Calculated properties

Within HSE06+D3, hexagonal neon (Ne) [No. 194] is found to have a calculated smallest direct gap of 14.68 eV. As measured, Ne (solid, Fm-3m) has a band gap of 21.6 eV.
Ba2ZnO3 [P-3m1] was studied in sX-LDA, where its calculated smallest direct gap equals 3.344 eV and its hole mass (harmonic mean over directions) equals 0.879 m_e.
wurtzite-derived Mg₂N₃P (-1.2% (100) biaxial strain) was studied in DD-r2SCANH, where its calculated smallest direct gap equals 6.867 eV.
Within PBE0, chalcopyrite copper gallium telluride (under uniaxial strain of +1.5% in the [100] direction) is found to have a calculated smallest direct gap of 1.877 eV. Experiment gives CuGaTe2 (I-42d) a band gap of 1.24 eV (300 K, p-type).
trigonal Fe₂MgO₉Sr₃ [No. 164] (-4.5% (0001) biaxial strain) was studied in DD-RSH-CAM, where its calculated smallest direct gap equals 1.324 eV and its largest spin moment on one atom equals 3.568 μB.
Within TASK, tetragonal carbon dioxide (CO₂) [No. 136] (P = 0.5 GPa) is found to have a calculated smallest direct gap of 9.581 eV.
monoclinic C₈H₆S₂ [No. 14] (+1.5% axial strain along [001] at fixed cross-section) was studied in DD-r2SCANH, where its calculated smallest direct gap equals 4.890 eV.
La2YIn3Se6 [C2/m] was studied in DFT (PBEsol), where its calculated smallest direct gap equals 1.102 eV.